When BaThO3 (barium thorium oxide) (Pm-3m, #221) is calculated with HSE06 hybrid DFT, the net magnetic moment μ is 0.00 μB/atom. We ran r2SCAN meta-GGA on KGeSiH (Pmn2_1, #31) and found that its net magnetic moment μ is 0.00 μB/atom. When BiMg2GaTe2 (P63/mmc) is calculated with optB86b-vdW, the formation energy is -0.37 eV/atom. When Bi2S2BrCl (P3m1, #156) is calculated with r²SCAN+D4, the electron effective mass for density of states calculations is 0.91 m_e, the minimum CB to CB+1 separation ΔE_min around the CBM is 0.30 eV, the smallest principal value of the conduction-band effective mass tensor is 0.33 m_e, the electron effective mass in the heaviest direction is 47.31 m_e, the splitting between the lowest and next conduction bands at the conduction band minimum is 0.34 eV and the m*_DOS,h is 8.19 m_e. When LiAlF4 (lithium aluminum tetrafluoride) (F-43m, #216) is calculated with PBE0, the formation energy is -3.48 eV/atom. When B1 lutetium monosulfide is calculated with DFT (PBEsol), the resistivity anisotropy ρ_max/ρ_min is 1.00, the ρel-ph (T = 300 K, lowest-resistivity direction) is 19.58 micro-ohm cm, the resistivity of a square wire of width 8 nm at 300 K is 26.9 micro-ohm cm, the electron mean free time in the Drude model at 300 K is 4.5 fs, the unscreened plasma energy ħω_p calculated with the PBEsol functional is 7.43 eV and the resistivity due to phonon scattering at 77 K, calculated with Ziman's formula is 3.91 micro-ohm cm. When BaPtHI (R3m) is calculated with HSE06 hybrid DFT, the calculated smallest direct gap is 3.93 eV, the mass per unit volume is 5.77 g/cm³ and the energy above the convex hull of competing phases is 200 meV atom⁻¹. We ran r2SCAN meta-GGA on spinel cadmium aluminum selenide and found that its formation energy is -0.92 eV/atom.